DFT (r2SCAN) gives α-Ta₅Si₃ an elongation of the equilibrium crystal shape of 1, a particle flatness (Wulff model) of 1.182, a largest {hkl} Wulff area fraction of 29 %, an average surface energy γ_avg of the Wulff particle of 2.53 J/m², a nanoparticle formation energy (size 5 nm) of -0.307 eV/atom and a sphericity of the equilibrium crystal shape of 0.97.

DFT (r2SCAN) predicts that tetragonal ZnCN₂ [I4̄2d] has an elongation of the equilibrium crystal shape of 2.35, a particle flatness (Wulff model) of 1, a largest {hkl} Wulff area fraction of 74 %, an average surface energy γ_avg of the Wulff particle of 0.54 J/m², a nanoparticle formation energy (size 5 nm) of -0.083 eV/atom and a sphericity of the equilibrium crystal shape of 0.80.

r2SCAN+rVV10 gives La4In2N [I4/mmm] an elongation of the equilibrium crystal shape of 1, a particle flatness (Wulff model) of 1.544, a largest {hkl} Wulff area fraction of 35 %, an average surface energy γ_avg of the Wulff particle of 0.83 J/m², a nanoparticle formation energy (size 5 nm) of -0.619 eV/atom and a sphericity of the equilibrium crystal shape of 0.91.

r2SCAN+rVV10 gives monoclinic Ag₃Bi₈S₁₃ [C2/m] an elongation of the equilibrium crystal shape of 1.21, a particle flatness (Wulff model) of 1.012, a largest {hkl} Wulff area fraction of 32 %, an average surface energy γ_avg of the Wulff particle of 0.46 J/m², a nanoparticle formation energy (size 5 nm) of -0.266 eV/atom and a sphericity of the equilibrium crystal shape of 0.92.

DFT (r2SCAN) gives hexagonal ordered Sc₁.₅Al₀.₅N [P6₃/mmc] an elongation of the equilibrium crystal shape of 1.38, a particle flatness (Wulff model) of 1, a largest {hkl} Wulff area fraction of 55 %, an average surface energy γ_avg of the Wulff particle of 1.584 J/m², a nanoparticle formation energy (size 5 nm) of -1.385 eV/atom and a sphericity of the equilibrium crystal shape of 0.92.

r2SCAN+rVV10 predicts that trigonal KLa₂Se₃ [P3̄m1] has an elongation of the equilibrium crystal shape of 1, a particle flatness (Wulff model) of 1.18, a largest {hkl} Wulff area fraction of 78 %, an average surface energy γ_avg of the Wulff particle of 0.55 J/m², a nanoparticle formation energy (size 5 nm) of -1.990 eV/atom and a sphericity of the equilibrium crystal shape of 0.84.

DFT (r2SCAN) predicts that monoclinic La₂MgRhO₆ [P2₁/c] has an elongation of the equilibrium crystal shape of 1.03, a particle flatness (Wulff model) of 1.03, an average surface energy γ_avg of the Wulff particle of 1.411 J/m², a nanoparticle formation energy (size 5 nm) of -2.656 eV/atom and a sphericity of the equilibrium crystal shape of 0.94.

DFT (r2SCAN) gives huntite-type YbAl₃(BO₃)₄ an elongation of the equilibrium crystal shape of 1, a particle flatness (Wulff model) of 1.58, an average surface energy γ_avg of the Wulff particle of 1.014 J/m² and a nanoparticle formation energy (size 5 nm) of -2.929 eV/atom.

DFT (r2SCAN) predicts that triclinic Ba₆Mg₁₁F₃₄ [P1̄] has an elongation of the equilibrium crystal shape of 1.053, a particle flatness (Wulff model) of 1.02, a largest {hkl} Wulff area fraction of 18 %, an average surface energy γ_avg of the Wulff particle of 0.70 J/m², a nanoparticle formation energy (size 5 nm) of -3.895 eV/atom and a sphericity of the equilibrium crystal shape of 0.93.

DFT (r2SCAN) gives cubic Mo₃Zn₂N [P4₁32] an elongation of the equilibrium crystal shape of 1, a particle flatness (Wulff model) of 1, an average surface energy γ_avg of the Wulff particle of 2.251 J/m², a nanoparticle formation energy (size 5 nm) of 0.018 eV/atom and a sphericity of the equilibrium crystal shape of 0.98.

r2SCAN+rVV10 gives CuAu-ordered GaSb₀.₅As₀.₅ [P4̄m2] an elongation of the equilibrium crystal shape of 1, a particle flatness (Wulff model) of 1, a largest {hkl} Wulff area fraction of 59 %, an average surface energy γ_avg of the Wulff particle of 0.732 J/m², a nanoparticle formation energy (size 5 nm) of -0.139 eV/atom and a sphericity of the equilibrium crystal shape of 0.93.

DFT (r2SCAN) predicts that hexagonal Hf₅Al₃C [P6₃/mcm] has an elongation of the equilibrium crystal shape of 1.07, a particle flatness (Wulff model) of 1, a largest {hkl} Wulff area fraction of 32 %, an average surface energy γ_avg of the Wulff particle of 2.00 J/m², a nanoparticle formation energy (size 5 nm) of -0.246 eV/atom and a sphericity of the equilibrium crystal shape of 0.97.

DFT (r2SCAN) gives tetragonal Ba₃Mo₂O₇ [I4/mmm] an elongation of the equilibrium crystal shape of 1, a particle flatness (Wulff model) of 2.122, a largest {hkl} Wulff area fraction of 53 %, an average surface energy γ_avg of the Wulff particle of 0.79 J/m², a nanoparticle formation energy (size 5 nm) of -2.576 eV/atom and a sphericity of the equilibrium crystal shape of 0.80.

r2SCAN+rVV10 predicts that rhombohedral AlS [R3m] has an elongation of the equilibrium crystal shape of 1 and a largest {hkl} Wulff area fraction of 78 %.

r2SCAN+rVV10 gives Mg2HfIn3 [Cmmm] an elongation of the equilibrium crystal shape of 1.11, a particle flatness (Wulff model) of 1.129, an average surface energy γ_avg of the Wulff particle of 1.03 J/m², a nanoparticle formation energy (size 5 nm) of -0.019 eV/atom and a sphericity of the equilibrium crystal shape of 0.92.

r2SCAN+rVV10 gives tetragonal La₄Zn₂O [I4/mmm] (remark: with most of the surface rearranged) an elongation of the equilibrium crystal shape of 1, a particle flatness (Wulff model) of 1.09, an average surface energy γ_avg of the Wulff particle of 1.022 J/m², a nanoparticle formation energy (size 5 nm) of -0.832 eV/atom and a sphericity of the equilibrium crystal shape of 0.97.

DFT (r2SCAN) predicts that hexagonal Ti₂Sn [P6₃/mmc] has an elongation of the equilibrium crystal shape of 1.06, a particle flatness (Wulff model) of 1, a largest {hkl} Wulff area fraction of 52 %, an average surface energy γ_avg of the Wulff particle of 1.55 J/m², a nanoparticle formation energy (size 5 nm) of -0.143 eV/atom and a sphericity of the equilibrium crystal shape of 0.94.

r2SCAN+rVV10 gives orthorhombic KBaPSe₄ [Pnma] an elongation of the equilibrium crystal shape of 1.03, a particle flatness (Wulff model) of 1.131, a largest {hkl} Wulff area fraction of 42 %, an average surface energy γ_avg of the Wulff particle of 0.29 J/m², a nanoparticle formation energy (size 5 nm) of -1.138 eV/atom and a sphericity of the equilibrium crystal shape of 0.89.

DFT (r2SCAN) gives trirutile MgTa₂O₆ an elongation of the equilibrium crystal shape of 1.35, a particle flatness (Wulff model) of 1, a largest {hkl} Wulff area fraction of 43 %, an average surface energy γ_avg of the Wulff particle of 1.258 J/m², a nanoparticle formation energy (size 5 nm) of -3.018 eV/atom and a sphericity of the equilibrium crystal shape of 0.92.

DFT (r2SCAN) gives triple perovskite Ba₃NiNb₂O₉ an elongation of the equilibrium crystal shape of 1, a particle flatness (Wulff model) of 1.198, a largest {hkl} Wulff area fraction of 51 %, an average surface energy γ_avg of the Wulff particle of 1.04 J/m², a nanoparticle formation energy (size 5 nm) of -2.850 eV/atom and a sphericity of the equilibrium crystal shape of 0.94.

r2SCAN+rVV10 gives rhombohedral Li₂Mg₃Si₂ [R3m] an elongation of the equilibrium crystal shape of 1.

DFT (r2SCAN) gives monoclinic Hf₂Zr₂N₃ [C2/m] an elongation of the equilibrium crystal shape of 1.03, a particle flatness (Wulff model) of 1.03, a largest {hkl} Wulff area fraction of 64 %, an average surface energy γ_avg of the Wulff particle of 1.71 J/m², a nanoparticle formation energy (size 5 nm) of -1.476 eV/atom and a sphericity of the equilibrium crystal shape of 0.83.

DFT (r2SCAN) gives trigonal NaTa₂N₃ [P3̄m1] an elongation of the equilibrium crystal shape of 1, a particle flatness (Wulff model) of 1.171, a largest {hkl} Wulff area fraction of 88 %, an average surface energy γ_avg of the Wulff particle of 0.98 J/m², a nanoparticle formation energy (size 5 nm) of -1.000 eV/atom and a sphericity of the equilibrium crystal shape of 0.83.

DFT (r2SCAN) gives monoclinic HfTi₅C₃ [C2/m] (remark: with most of the surface rearranged) an elongation of the equilibrium crystal shape of 1.15, a particle flatness (Wulff model) of 1.02, a largest {hkl} Wulff area fraction of 27 %, an average surface energy γ_avg of the Wulff particle of 2.40 J/m², a nanoparticle formation energy (size 5 nm) of -0.441 eV/atom and a sphericity of the equilibrium crystal shape of 0.94.

DFT (r2SCAN) gives TiMo4 [R-3m] an elongation of the equilibrium crystal shape of 1, a particle flatness (Wulff model) of 1, an average surface energy γ_avg of the Wulff particle of 3.01 J/m², a nanoparticle formation energy (size 5 nm) of 0.227 eV/atom and a sphericity of the equilibrium crystal shape of 0.97.

DFT (r2SCAN) predicts that orthorhombic Ba₃Bi₅ [Fdd2] has an elongation of the equilibrium crystal shape of 1.06, a particle flatness (Wulff model) of 1.15, a largest {hkl} Wulff area fraction of 31 %, an average surface energy γ_avg of the Wulff particle of 0.39 J/m², a nanoparticle formation energy (size 5 nm) of -0.764 eV/atom and a sphericity of the equilibrium crystal shape of 0.95.

DFT (r2SCAN) gives tetragonal Zr₈Si [I4/mmm] an elongation of the equilibrium crystal shape of 1.03, a particle flatness (Wulff model) of 1, a largest {hkl} Wulff area fraction of 31 %, an average surface energy γ_avg of the Wulff particle of 1.66 J/m², a nanoparticle formation energy (size 5 nm) of 0.147 eV/atom and a sphericity of the equilibrium crystal shape of 0.95.

r2SCAN+rVV10 gives tetragonal Ga₂GeS [I4̄2d] an elongation of the equilibrium crystal shape of 1.13, a particle flatness (Wulff model) of 1, a largest {hkl} Wulff area fraction of 38 %, an average surface energy γ_avg of the Wulff particle of 0.85 J/m², a nanoparticle formation energy (size 5 nm) of -0.227 eV/atom and a sphericity of the equilibrium crystal shape of 0.95.

r2SCAN+rVV10 gives SC16 GaAs an elongation of the equilibrium crystal shape of 1, a particle flatness (Wulff model) of 1, a largest {hkl} Wulff area fraction of 43 %, an average surface energy γ_avg of the Wulff particle of 0.787 J/m², a nanoparticle formation energy (size 5 nm) of -0.162 eV/atom and a sphericity of the equilibrium crystal shape of 0.95. Experimentally, GaAs (zinc-blende, F-43m) has a surface energy of 0.86 J/m² ((110) face).

DFT (r2SCAN) predicts that rhombohedral NaLuO₂ [R3̄m] has an elongation of the equilibrium crystal shape of 1, a particle flatness (Wulff model) of 1.14, a largest {hkl} Wulff area fraction of 84.8 %, an average surface energy γ_avg of the Wulff particle of 0.90 J/m² and a sphericity of the equilibrium crystal shape of 0.84.

r2SCAN+rVV10 predicts that hexagonal Mg₃BN₃ has an elongation of the equilibrium crystal shape of 1.99, a particle flatness (Wulff model) of 1, a largest {hkl} Wulff area fraction of 48 %, an average surface energy γ_avg of the Wulff particle of 1.52 J/m², a nanoparticle formation energy (size 5 nm) of -0.909 eV/atom and a sphericity of the equilibrium crystal shape of 0.90.

r2SCAN+rVV10 gives orthorhombic Ba₂Nb₂TeO₁₀ [Pbca] an elongation of the equilibrium crystal shape of 1.04, a particle flatness (Wulff model) of 1.517, a largest {hkl} Wulff area fraction of 21 %, an average surface energy γ_avg of the Wulff particle of 1.05 J/m², a nanoparticle formation energy (size 5 nm) of -2.613 eV/atom and a sphericity of the equilibrium crystal shape of 0.93.